Calculated properties

* pristine C54 TiSi2(001), surface Ti atom (bonded to H and 8 Si, and to Si of the adsorbate; 0.1 Å below the adsorbate-free surface's top heavy atom; one of 2 alike) beside reacted Si2H6 (split into 2 × SiH3 (on Si and Ti)), surface coverage 0.64 nm⁻²: r²SCAN ΔSCF on r²SCAN+rVV10 geometries (remark: its lab check passed, but had no case like this; the thin slab distorts; the surface is metastable, as it has a lower form; its calibration, in a metal, may not carry over; other products may be lower) Ti 2p3/2 binding energy (referenced to the Fermi level, calibrated to one measured line) 453.63 eV
* α-cristobalite SiO2(101) with 4.9 single silanols per nm², N atom (in C7H12HfNO; bonded to 2 C and Hf) of the adsorbed product of the step O-Hf(C5H5)(NMe2)2* + H2O → O-Hf(C5H5)(NMe2)(OH)* + HNMe2 (earlier: HfCp(NMe2)3 binds at O-H and loses NMe2 as HNMe2), coverage 0.61 per nm²: PBEsol ΔSCF on r²SCAN+rVV10 geometries (remark: its lab check passed, but had no case like this; the product may have lower forms) N 1s binding energy (referenced to the vacuum level of the adsorbate-free surface, calibrated to one measured line) 403.65 eV